{"compound": "AgAlSe2", "space_group": "P3m1", "system": "(10-10) surface", "method": "r2SCAN+rVV10", "remark": "may be polar", "surface energy σ [J/m2]": 0.5}
{"compound": "Li2PtAs", "space_group": "F-43m", "system": "(111) surface", "method": "r2SCAN+rVV10", "surface energy σ [J/m2]": 0.7}
{"compound": "WC-type zirconium monotelluride", "system": "(11-20) surface plane", "method": "r2SCAN+rVV10", "surface energy σ [J/m2]": 1.3}
{"compound": "TiTc4OsN2", "space_group": "P-6m2", "system": "(20-23) surface", "method": "DFT-r2SCAN", "surface energy σ [J/m2]": 3.1}
{"compound": "Ni₃GaTe₂", "space_group": "P6₃/mmc", "system": "(0001) surface plane, spin-unpolarized", "method": "DFT-r2SCAN", "surface energy σ [J/m2]": 0.1}
{"compound": "LaPt₂Sn₂", "space_group": "P4/nmm", "system": "(201) surface plane", "method": "DFT-r2SCAN", "surface energy σ [J/m2]": 1.1}
{"compound": "HfIrPt", "space_group": "Pnma", "system": "(013) surface plane", "method": "DFT-r2SCAN", "surface energy σ [J/m2]": 2.0}
{"compound": "Li₂AcRh₃", "space_group": "P6/mmm", "system": "(0001) surface plane", "method": "DFT-r2SCAN", "surface energy σ [J/m2]": 1.0}
{"compound": "PdCu₂", "space_group": "P-3m1", "system": "(01-12) surface plane", "method": "DFT-PBE", "surface energy σ [J/m2]": 1.4}
{"compound": "CaCuAs", "space_group": "P6₃/mmc", "system": "(11-23) surface plane", "method": "r2SCAN+rVV10", "surface energy σ [J/m2]": 1.2}
{"compound": "Yb3GeO", "space_group": "Pnma", "system": "(001) surface", "method": "r2SCAN+rVV10", "surface energy σ [J/m2]": 1.0}
{"compound": "cubic Laves phase HfW₂", "system": "(110) surface plane", "method": "DFT-PBE", "surface energy σ [J/m2]": 3.1}
{"compound": "Au₂Ge₅Te₆Se₂", "space_group": "P-3m1", "system": "(0001) surface plane", "method": "DFT-r2SCAN", "surface energy σ [J/m2]": 0.1}
{"compound": "Ti₉Al₅N₅", "space_group": "P3m1", "system": "(0001) surface plane", "method": "r2SCAN+rVV10", "surface energy σ [J/m2]": 1.2}
{"compound": "BaRhGa", "space_group": "P4/nmm", "system": "(001) surface plane", "method": "DFT-PBE", "surface energy σ [J/m2]": 0.1}
{"compound": "fluorite-type PtSn₂", "space_group": "Fm-3m", "system": "(110) surface plane", "method": "r2SCAN+rVV10", "surface energy σ [J/m2]": 0.8}